We ran r2SCAN-D4/SMD//B3LYP-D4 on hydrolytic cleavage of the silicon–oxygen bond of the SiO2 model compound SiF3-OSiH3 facilitated by aqueous H2SO4 (3 further explicit waters, etchant at 1 mol/L, its parts already together, associative path) (remark: this method missed its lab check) and found that its Gibbs energy of the product complex relative to the separated reactants (25 °C) is 31.6 kJ/mol.